First-principles data

CdTeMoO6, sheet, +1.5% biaxial strain in its plane; DFT (PBE); electron affinity (EA) 4.57 eV
GaB2Al3Sb6 (P31m); PET-OMat-S (machine-learned potential); C44 29.04 GPa; Poisson's ratio (Voigt–Reuss–Hill average) 0.255; H_V (empirical estimate) 4.948 GPa; polycrystalline longitudinal sound velocity 4.554 km/s; transverse acoustic velocity v_T in polycrystalline form 2.610 km/s; Debye temperature from elastic constants 291.5 K
wurtzite ZnSe (P63mc), +3% biaxial strain in the (0001) plane, other dimensions held; vdW-DF-cx; lowest zone-centre optic mode frequency (negative when imaginary) 43.55 cm^-1
InGaSSe (P3m1), +4.5% biaxial strain in the (0001) plane; PBE+D3(BJ); V/N 26.9 Å³ per atom
RbAgS (P4/nmm); DFT (PBEsol); lowest zone-centre optic mode frequency (negative when imaginary) 56.17 cm^-1
MgSnO2 (P4mm), on the lattice of CdSnO2; rev-vdW-DF2; calculated minimum vertical band gap 1.784 eV
zinc-blende ZnS (F-43m); DFT (PBEsol); calculated E_gap 2.08 eV [experimental value: band gap 3.68 eV (zincblende, 300 K)]
CeGdCuO4 (Cmcm); r2SCAN meta-GGA; density of electronic states g(E) within roughly 0.4 eV on either side of the Fermi level 0.345 states/eV per atom; spin polarization near the Fermi level 77.86 %; max. atomic spin moment m_s 6.857 μ_B